Calculated properties

Crystal & System & Theory & Remark & Sb 3d5/2 core ionization energy (relative to the vacuum level of the surface with no adsorbate, calibrated using one experimental peak) [eV] \\
\hline
α-cristobalite SiO2(101) with 4.9 single silanols per nm² & Sb atom (in C6H18ClInSbSi2; bonded to 2 Si and In) of the adsorbed product of the step O-InCl2* + Sb(SiMe3)3 → O-InCl(Sb(SiMe3)2)* + SiMe3Cl (earlier: InCl3 monomer binds at O-H and loses Cl as HCl), coverage 0.61 per nm² & HSE06 ΔSCF on r2SCAN+rVV10 geometries & its lab check passed, but had no case like this; its calibration, in a metal, may not carry over; the product may have lower forms; less sure, as electrons probably drifted into a level that the hole pulls down & 533.62 \\